First-principles data

At the DFT-r2SCAN level, InAl2N3 in P-3m1 (+1% uniaxial strain along [1-100]) shows a mean transverse normal strain of -0.216 %. At the r2SCAN+D3(BJ) level, HfTi4S4Se6 in P3m1 (under uniaxial strain of -1.2% in the [1-100] direction) shows a mean transverse normal strain of 0.260 %.